First-principles data

Compound	Space group	Method	Computed least direct gap by G0W0 with spin-orbit coupling [eV]	Computed excess of the least direct gap over the band gap by G0W0 with spin-orbit coupling [eV]
RbBr<sub>3</sub>	R-3m	G0W0@r2SCAN (with r2SCAN's spin-orbit coupling added)	4.50	0.34
Cs<sub>2</sub>Se<sub>3</sub>S<sub>2</sub>	P2<sub>1</sub>2<sub>1</sub>2<sub>1</sub>	G0W0@r2SCAN (with r2SCAN's spin-orbit coupling added)	2.45	0.00
Cs2HgS2	I4/mmm	G0W0@r2SCAN (with r2SCAN's spin-orbit coupling added)	4.13	0.00
RbCl3	I4/mcm	G0W0@r2SCAN (with r2SCAN's spin-orbit coupling added)	5.09	0.00
In<sub>2</sub>TiF<sub>6</sub>	P6<sub>3</sub>mc	G0W0@r2SCAN (with r2SCAN's spin-orbit coupling added)	5.25	0.06
Y2(CO3)2(SO4)	P21212	G0W0@r2SCAN (with r2SCAN's spin-orbit coupling added)	8.93	0.00
NaLiTe2O6	R3	G0W0@r2SCAN (with r2SCAN's spin-orbit coupling added)	3.39	0.56
SbPO<sub>4</sub>	P2<sub>1</sub>/m	G0W0@r2SCAN (with r2SCAN's spin-orbit coupling added)	6.94	0.37
RbTlBi<sub>2</sub>S<sub>4</sub>	R-3m	G0W0@r2SCAN (with r2SCAN's spin-orbit coupling added)	1.04	0.00
KBaInBr4	Cc	G0W0@r2SCAN (with r2SCAN's spin-orbit coupling added)	5.26	0.12
Zn<sub>3</sub>(BO<sub>3</sub>)<sub>2</sub>	Pnnm	G0W0@r2SCAN (with r2SCAN's spin-orbit coupling added)	5.57	0.00
rhombohedral NaNbO<sub>3</sub>	R3c	G0W0@r2SCAN (with r2SCAN's spin-orbit coupling added)	4.59	0.00